Simulation summary

According to DFT (r2SCAN), a Ga vacancy with added H near the interface of amorphous Al2O3 on amorphous InGaZnO4 (2.2 Å into the amorphous InGaZnO4 from interface 1) (remark: one site in one model; an unsure charge correction; the passivant doesn't stay bonded at the defect; includes a wider rearrangement of the stack; not checked against measurements) has a H binding energy relative to interstitial H 4.7 Å into a-InGaZnO4, positive if bound, EF at midgap of a-InGaZnO4 of 0.29 eV.
At the DFT (r2SCAN) level, wurtzite AlN:Sc with 25% cation substitution and Sc columns running along the c axis (Al36Sc12N48 periodic cell, no epitaxial constraint, relaxed lattice, free of domain walls) shows a piezoelectric charge constant d33 of 12.5 pm/V, a piezoelectric charge constant d31 of -4.7 pm/V, a piezoelectric charge constant d15 of -2.5 pm/V and a substrate-clamped piezoelectric response d33,f along c of 8.12 pm/V.
At the rev-vdW-DF2//r2SCAN+rVV10 level, the etch step HBr(g) → Br (on 1 Hf) + H (on 1 O) (HBr splitting its H-Br bond, starting over Hf and O) on fluorinated monoclinic HfO2(001), with 7.6 bridging F per nm² (surface area of 1.06 nm² per cell) (remark: not checked against measurements; the surface is metastable, as it has a lower form) shows an initial-state adsorption energy E_ads (negative values indicate binding) of -0.48 eV and a reaction energy with the separated reactants as the zero of energy of -1.17 eV.
At the hybrid DFT (HSE06) level, polar orthorhombic (Pca21) HfO2 with Ni on 6.25% of the cation sites and compensating vacancies on 3.12% of the O sites (stress-free, one quasi-random Hf30Ni2O62 cell) shows a mean static dielectric constant at fixed strain of 20.4, a κ along the long axis a (static, fixed strain) of 18.0, a constant-strain static dielectric constant, b-axis component of 21.1 and a static dielectric constant along the polar c axis at fixed strain of 21.9.